Simulation summary

Crystal & Symmetry & Case & Method & Remark & Result & observed \\
\hline
molybdenum dioxydibromide & - & Cl incorporated on the O sublattice (site 2 of 2) in a sheet, doped with 25% chlorine & GGA-PBE & - & thickness between the outermost atoms 4.879 Å; average distance from the impurity site to its closest neighbour 2.299 Å; relative change in area per atom 32.30 % & - \\
O3-sodium chromium oxide & R-3m, #166 & neutral vacant Cr site, 28-atom supercell, referenced to the pure elements & r²SCAN & not the ground state; doubtful & ΔEf 5.6 eV & - \\
HfTiGe2 & Amm2 & (010) surface, 5.7 Å film & r2SCAN+rVV10 & doubtful: it includes the strain energy of another functional's geometry & E_surf 1.9 J/m^2 & - \\
LaCo2B2 & I4/mmm & - & GGA-PBEsol & - & electronic DOS in a window of about ±0.4 eV centered on the Fermi energy 0.432 states/eV per atom & - \\
AlMoTiC & P-6m2, #187 & neutral vacant Ti site, 32-atom supercell, referenced to the pure elements & GGA-PBE & doubtful: it includes the strain energy of another functional's geometry & ΔEf 4.0 eV & - \\
TiBaSe₂H₂ & Pmm2, #25 & P incorporated on the Se sublattice (6-fold site), on 1 of 8 sublattice sites & GGA-PBE & - & unit-cell parameter a 3.674 Å; length of lattice vector b 3.876 Å; cell length c 7.214 Å; doped-site bond distance d_avg, averaged over the 6 nearest neighbours 2.696 Å; ΔV_atom/V_atom -0.911 % & - \\
Cd₆S₃Se₂Te & Cm, #8 & neutral S on the Se site (site 2 of 2), 36-atom supercell, referenced to the pure elements & GGA-PBEsol & - & ΔEf -0.1 eV & - \\
SiSn & P3m1, #156 & - & PET-MAD-S 1.6 (machine-learned potential) & - & ΔHf 0.1 eV/atom & - \\
Al2CS & R3m & - & PET-OMAD-S (machine-learned potential) & - & volume per atom 15 Å3/atom & - \\
Mo₃TiSe₃Te₅ & P3m1, #156 & Bi incorporated on the Se sublattice (site 3 of 3), on 1 of 9 sublattice sites & rev-vdW-DF2 & - & unit-cell parameter a 3.509 Å; cell length c 27.09 Å; doped-site bond distance d_avg, averaged over the 3 nearest neighbours 2.898 Å; ΔV_atom/V_atom 1.340 % & - \\
BiTl & F-43m, #216 & (110) surface, 14.5-Å-thick slab & rVV10 & - & WF 4.3 eV & - \\
BeSnP2 & I-42d & (110) surface, 9.5 Å film & r2SCAN+D3(BJ) & - & E_vac − E_CBM 4.7 eV & - \\
SrEuTi2O6 & Fm-3m & - & SCAN & - & net magnetic moment μ 0.7 μB per atom & - \\
NbTaAsP & Imm2, #44 & (010) surface, 3.4-Å-thick slab & GGA-PBEsol & - & average nearest-neighbor distance 2.437 Å; extent of the slab's atomic coordinates along the surface normal 4.848 Å; closest atom–atom distance 2.404 Å & - \\
VTi₂Zr₂N₅ & Imm2, #44 & (010) surface, 4.4-Å-thick slab & r²SCAN & - & electronic DOS in a window of about ±0.2 eV centered on the Fermi energy 0.509 states/eV per atom; spin polarisation of the electronic states near the Fermi level 4.91 %; max. atomic spin moment ms 1.033 μ_B & - \\
CdMgSe₂ & P3m1, #156 & (11-20) surface, 4.3-Å-thick slab & MACE-MPA-0 (machine-learned potential) & - & E_surf 0.3 J/m^2 & - \\
Al₄Li₅ & P-3m1, #164 & (11-20) surface, 4.5-Å-thick slab & GGA-PBE & - & theoretical E_gap 0.0 eV & - \\
ZnCd₂SSe₂ & Cm, #8 & (010) surface, 4.2-Å-thick slab & GGA-PBE & - & E_surf 0.2 J/m^2 & - \\
gamma-InSe & R3m & sheet, 1 layer & HSE06@PBE & - & theoretical Eg (direct) 2.375 eV & bulk InSe (rhombohedral, R3m): smallest direct gap = 1.35 eV \\
TaSiC₂ & P6₃mc, #186 & - & GGA-PBE & - & unit-cell parameter a 3.236 Å; cell length c 21.87 Å & - \\
Pb₄Sr₆Ba₆S₃O & Fmm2, #42 & - & GGA-PBE & - & mean S–neighbor distance (6 nearest neighbors) 2.940 Å & - \\
Al₂CuPt₂ & P3m1, #156 & - & GGA-PBEsol & - & electronic DOS in a window of about ±0.4 eV centered on the Fermi energy 0.421 states/eV per atom & - \\
Cs3SnPb2I9 & P-3m1 & - & r²SCAN & - & hole eff. mass (directional harmonic avg.) 0.116 mₑ & - \\
W₃Ge₂Si₄ & Fmm2, #42 & (010) surface, 6.9-Å-thick slab & rev-vdW-DF2 & doubtful: it includes the strain energy of another functional's geometry & E_surf 2.1 J/m^2 & - \\